Simulation summary

r²SCAN+rVV10 gives a surface Co atom (bonded to 9 Co, and to O of the adsorbate; 0.2 Å above the adsorbate-free surface's top heavy atom) beside intact adsorbed iPrOH on pristine cobalt (0001) substrate (coverage 1.19 per nm²) a shortest bond length Co-Co of 2.48 Å, a longest bond length Co-Co of 2.50 Å and a bond length Co-O (to the adsorbate) of 2.14 Å.